Sc$_2$MoN$_3$ [C222, orthorhombic], start: HSE06 by spin-polarised G₀W₀@HSE06 -> HSE06+G0W0 offset of the lowest empty d level above the conduction band minimum 0.00 eV